Computed values

LDA gives Cd1 Hg1 S3 Zn1 (space group Cc, #9) (remark: doubtful: it includes the strain energy of another functional's geometry) a Cd2HgS3–Zn2HgS3 mixing energy (Cmc21 endmembers as reference) of 2.083 meV/atom.